{"compound": "Pt3PdGe4", "space_group": "Pm", "method": "DFT-PBEsol", "V/N [Å³/atom]": 16.1}
{"compound": "BaOsF6", "space_group": "R-3m", "method": "DFT-r2SCAN", "total magnetic moment per atom [μB per atom]": 0.25}
{"compound": "In6PBi2Sb3", "space_group": "Cm, monoclinic", "system": "+3% uniaxial deformation along [001]", "method": "MS1", "average DOS within approximately ±0.4 eV of the Fermi level [states/eV per atom]": 0.090}
{"compound": "TbMnSb2", "space_group": "P4/nmm", "method": "PBEsol+DMFT", "long-time d-shell moment in the paramagnet (maximum over sites) [μB]": 3.407, "maximum equal-time d-shell moment [μB]": 3.575}
{"compound": "Ti2PbBaO6", "space_group": "Amm2, orthorhombic", "method": "DFT-r2SCAN", "remark": "doubtful", "hole conductivity effective mass (directional harmonic mean) [m_e]": 1.276}
{"compound": "Ga4C3", "space_group": "R-3m, rhombohedral", "system": "using the Al4C3 cell parameters", "method": "DFT-HSE06", "calculated band-gap energy [eV]": 1.61}
{"compound": "Ti5VC6", "space_group": "C2/m, monoclinic", "system": "+1.5% (100) biaxial strain, out-of-plane dimension fixed", "method": "DFT-r2SCAN", "average nearest-neighbor distance [Å]": 2.154, "shortest bond length from C to its first coordination sphere [Å]": 2.141, "longest C bond length in the first coordination shell [Å]": 2.200}
{"compound": "Al6Zn6LuY2", "space_group": "Fmmm, orthorhombic", "method": "DFT-r2SCAN", "formation energy per atom [eV/atom]": -0.44}
{"compound": "C14H24Si2", "space_group": "C2/m, monoclinic", "system": "under an applied pressure of 0.5 GPa", "method": "AK13", "remark": "doubtful", "effective mass of electrons [m_e]": 4.94}
{"compound": "ZnCdSi2O6", "space_group": "P3m1, trigonal", "method": "mBJ", "effective mass of electrons [m_e]": 0.38}
{"compound": "CuKRb2Cs2Sb2", "space_group": "R-3m, rhombohedral", "system": "+1% isotropic strain within the (10-10) plane", "method": "GW (G0W0 from r2SCAN)", "calculated E_g^dir [eV]": 1.640}
{"compound": "AlGaFe4N2", "space_group": "P-6m2, hexagonal", "method": "optPBE-vdW", "average DOS within approximately ±0.2 eV of the Fermi level [states/eV per atom]": 0.898, "spin polarization around the Fermi energy [%]": -43.35, "largest local magnetic moment (spin contribution) [μB]": 0.266}
{"compound": "SrAsH", "space_group": "R3m, rhombohedral", "system": "+1.5% (0001) biaxial strain, out-of-plane dimension fixed", "method": "DFT-PBEsol", "effective mass of electrons [m_e]": 0.36}
{"compound": "ReTaGe", "space_group": "P-62m, hexagonal", "method": "DFT-r2SCAN", "average DOS within approximately ±0.2 eV of the Fermi level [states/eV per atom]": 0.562}
{"compound": "IrAgCu2Ga4", "space_group": "P3m1", "method": "DFT-PBEsol", "average DOS within approximately ±0.2 eV of the Fermi level [states/eV per atom]": 0.227}
{"compound": "Ba2SnAsBi", "space_group": "Cmc21, orthorhombic", "method": "MACE-MPA-0 (machine-learned potential)", "polycrystalline shear modulus in the Voigt-Reuss-Hill approximation [GPa]": 13.04, "modulus of elasticity (Hill average) [GPa]": 34.21, "Poisson's ratio (Voigt–Reuss–Hill average)": 0.312, "longitudinal sound velocity v_l (polycrystalline) [km/s]": 2.843, "polycrystalline shear wave velocity [km/s]": 1.485, "Debye temperature (elastic) [K]": 147.1}